| Formula | Case | Theory | Remark | Contact hyperfine coupling to the Zn-67 nucleus [MHz] | ⁶⁷Zn hyperfine tensor eigenvalue closest to zero [MHz] | Intermediate-magnitude principal component of the zinc-67 hyperfine interaction [MHz] | Principal ⁶⁷Zn hyperfine coupling constant of largest magnitude [MHz] |
|---|---|---|---|---|---|---|---|
| a-In–Ga–Zn–O with cation ratio In:Ga:Zn = 5:1:6 | Zn atom (neighbours O at 1.90, 1.98 and 2.01 Å; nearest metal Zn at 2.72 Å; 1.9 Å from the defect) with the most spin in its sphere at an O vacancy with one H 4.0 Å away (charge 0; as H on metal; the missing O was bonded to 4 Zn; the metals nearest to the vacant site are Zn at 1.7 Å, Zn at 1.9 Å, Zn at 2.0 Å, In at 2.5 Å and Zn at 3.2 Å) | LAK on r2SCAN geometries | not checked against measurements; a learned potential made the glass; it may ionize in a larger cell; the isotropic part lacks core polarization; this form is never the stable one in HSE06 | 257 | 246 | 248 | 279 |
| am-InGaZnO$_4$ | Zn atom (neighbours O at 1.89, 1.91, 1.91 and 2.47 Å; nearest metal Ga at 2.92 Å; 4.52 Å from the defect) at an O vacancy holding one H (charge 0; as H on metal; the missing O was bonded to 3 In and 1 Zn; nearest metals Zn at 1.8 Å, In at 2.2 Å, In at 2.4 Å, In at 2.6 Å and Zn at 3.0 Å) | LAK on r2SCAN geometries | not checked against measurements; a learned potential made the glass; it may ionize in a larger cell; the isotropic part lacks core polarization; this form is never the stable one in HSE06 | 9.4 | 5.5 | 6.6 | 16.1 |
| amorphous gallium zinc oxide with an atomic Ga:Zn ratio of 1:2 | Zn atom (neighbours O at 1.89, 1.91 and 1.92 Å; nearest metal Zn at 2.82 Å; 2.14 Å from the defect) at an O vacancy holding one H (charge 0; as H on metal; the missing O was bonded to 1 Ga and 3 Zn; nearest metals Zn at 1.7 Å, Zn at 2.0 Å, Zn at 2.1 Å, Ga at 2.2 Å and Zn at 3.3 Å) | HSE06 on r2SCAN geometries | not checked against measurements; a learned potential made the glass; the isotropic part lacks core polarization; this form is never the stable one in HSE06 | 69.9 | 60.8 | 65.5 | 83.5 |